Computed values

r²SCAN gives NaAuSe<sub>2</sub> (sodium gold selenide) (P2<sub>1</sub>/c) a compression modulus of 29 GPa.

r2SCAN+rVV10 gives AuSb<sub>2</sub>F<sub>12</sub> (P-1) a compression modulus of 21 GPa.